| Crystal | Theory | Remark | Result |
|---|---|---|---|
| amorphous Si63Ca37 oxynitride with 48% N | r2SCAN+rVV10 | a learned potential made the glass | average BEC of Ca 2.39 e; average BEC of N -2.30 e; average BEC of O -1.98 e; average BEC of Si 3.05 e |
| 34.2Al2O3-33.6SiO2-32.2ZrO2 glass (mol%) | r2SCAN+rVV10 | a learned potential made the glass | average BEC of Al 2.87 e; average BEC of O -1.95 e; average BEC of Si 3.32 e; average BEC of Zr 4.59 e |